Calculated properties

| Compound | Symmetry | Method | Result |
|---|---|---|---|
| BaCo2(PO4)2·H2O | C2 | r2SCAN+U | magnitude of the Co quadrupole coupling constant 81.8 MHz; highest NQR transition frequency for Co 17.4 MHz; electric field gradient (EFG) V_zz at hydrogen nuclei 3.86 ×10²¹ V/m²; η of the EFG at H 0.07; magnitude of the H quadrupole coupling constant 0.267 MHz; highest NQR transition frequency for H 0.205 MHz |
| Y2AgO2 | I4/mmm | r²SCAN | g(E_F) 0.17 per eV per atom |
| Cu5Al | P-62m | r²SCAN | Cu–Cu nearest-neighbor distance 2.55 angstrom; minimum copper–aluminum bond distance d_min 2.56 angstrom |
| MgZnAl | P-62m | r²SCAN | C_abs/V of a small sphere in water (400–700 nm) 7.6 μm²/μm³; C_abs/V of a small sphere in water (700–1350 nm) 2.4 μm²/μm³ |